Computed values

| formula | case | functional | remark | result |
|---|---|---|---|---|
| clean W(110) | reaction Ru(EtCp)2 → Ru(EtCp)* + EtCp* (Ru(EtCp)2 = bis(ethylcyclopentadienyl)ruthenium) at a full inhibitor layer of pyridine (bound by pyridine → C5H4N* + ½ H2; 4.7 per nm²), 1.48 nm² cell, gas at 10 Pa | transition-state theory on r2SCAN+rVV10 | not checked against measurements; from a constrained structure, not a true saddle; the final products' energy is unknown; the inhibitors move aside, over an unknown barrier; with estimated vibrations | log10 of the net rate per site in s⁻¹, ignoring competing reactions (150 °C) -92.2; log10 of the net rate per site in s⁻¹, ignoring competing reactions (250 °C) -74.9; log10 of the net rate per site in s⁻¹, ignoring competing reactions (350 °C) -63.2 |
| clean TiN (100) facet | reaction InMe3 → C3H8In* + H* (by C-H scission, with the H going to the surface's N; InMe3 = trimethylindium), 1.16 nm² cell, gas at 10 Pa | transition-state theory on rev-vdW-DF2//r2SCAN+rVV10 | this method missed its lab check on sticking probabilities; the product can fall back, so it assumes a further step that takes 1 s; with estimated vibrations | log10 of the net rate per site in s⁻¹, ignoring competing reactions (150 °C) -16.0; log10 of the net rate per site in s⁻¹, ignoring competing reactions (250 °C) -15.6; log10 of the net rate per site in s⁻¹, ignoring competing reactions (350 °C) -15.4; log10 of the net rate per site in s⁻¹, ignoring competing reactions (450 °C) -15.2 |
| amorphous SiO2 film surface with an areal OH density of 4.1/nm² | reaction RuCpEt(CO)2 → Ru(C5H5)Et(CO)* + CO (RuCpEt(CO)2 = dicarbonyl(cyclopentadienyl)(ethyl)ruthenium) at a full inhibitor layer of (dimethylamino)trimethylsilane (bound by SiMe3(NMe2) + H* → SiC3H9* + C2H7N; 2.8 per nm²), 1.45 nm² cell, gas at 10 Pa | transition-state theory on r2SCAN+rVV10 | not checked against measurements; from a constrained structure, not a true saddle; one patch of a glass that a learned potential made; the final products' energy is unknown; the slab has a lower form; with estimated vibrations | log10 of the net rate per site in s⁻¹, ignoring competing reactions (150 °C) -50.2; log10 of the net rate per site in s⁻¹, ignoring competing reactions (250 °C) -40.8; log10 of the net rate per site in s⁻¹, ignoring competing reactions (350 °C) -34.4 |
| bare Mo(110) | reaction MoCl5 → MoCl4* + Cl* at a full inhibitor layer of 3-hexyne (bound by hexyne → C6H9* + ½ H2; 3.3 per nm²), 1.54 nm² cell, gas at 10 Pa | transition-state theory on optB88-vdW//r2SCAN+rVV10 | not checked against measurements; a product has no bond to the surface, and might desorb; each molecule is taken to wait as the bound ion; from a constrained structure, not a true saddle; the adsorbed precursor is ionized, so this holds only at about one per cell; the product can fall back, so it assumes a further step that takes 1 s; the top may be a constrained point on the way into the layer; with estimated vibrations | log10 of the net rate per site in s⁻¹, ignoring competing reactions (250 °C) 2.7; log10 of the net rate per site in s⁻¹, ignoring competing reactions (400 °C) -0.5; log10 of the net rate per site in s⁻¹, ignoring competing reactions (550 °C) -3.0 |